{"compound": "Ba2Pt4In3Ge", "space_group": "P-4m2", "method": "r2SCAN", "magnitude of the Ge quadrupole coupling constant [MHz]": 14.2, "highest Ge NQR frequency [MHz]": 2.37}
{"compound": "Ba4AgGaS6", "space_group": "P21/c", "method": "r²SCAN+rVV10", "shortest Ga–S distance [Å]": 2.30, "shortest Ag–S distance [Å]": 2.55, "shortest Ba–S distance [Å]": 3.03}
{"compound": "CrRuV2", "space_group": "P4/mmm, #123", "method": "r2SCAN", "heat of formation [eV/atom]": -0.26}
{"compound": "ordered In0.5Ga0.5", "space_group": "Pmmn, #59", "method": "r2SCAN", "free-carrier plasma energy without interband screening [eV]": 10.27, "lowest of the three principal unscreened plasma energies [eV]": 9.14, "lowest plasmon frequency [eV]": 12.01, "−Re(ε)/Im(ε) at a wavelength of 633 nm": 2.8, "solar absorptance of an opaque sample [%]": 9, "visible light transmittance of a 10 nm film [%]": 12}